Simulation summary

hexagonal InZr4C2Se (P-6m2), neutral V_{C}, 32-site supercell
functional: r²SCAN
mean outward shift of the defect site's first shell of neighbours: 0.084 Å
largest shift of a host atom: 0.095 Å

Sr3Ga3Ge2TaO14 (P321), Fe substituting for Ge, 1 in 4
functional: TM
net spin moment of the cell: 4 μB
largest spin moment on one atom: 3.026 μB

cubic GaCoRuGe (F-43m), (110)-oriented surface, 10.4 Å thick film
functional: LDA
work function: 5.06 eV

trigonal ordered Rb0.5Na0.5PbAs (P3m1), (11-20)-oriented surface, 4.3 Å thick film
functional: MS1
ionization potential: 2.84 eV

monoclinic ordered Ta0.875Nb0.125C (P2/m), Si_{C} (site 4 of 4), sublattice concentration 1/16
functional: r²SCAN
substitution energy: 3.91 eV

tetragonal Tl2BeGeTe4 (I-42m), (001)-oriented surface, 13.1 Å thick film
functional: HSEsol
ionization potential: 5.12 eV

orthorhombic ZnIrY (Cmcm), (100)-oriented surface, 6.2 Å thick film
functional: r²SCAN
density of states within about 0.2 eV of the Fermi level: 0.434 states/eV per atom

AuCl (I41/amd), I substituting for Cl, 6.25% I
functional: GW (G₀W₀@r2SCAN)
calculated widest gap near the Fermi level: 3.574 eV
calculated gap between filled and empty levels: 3.574 eV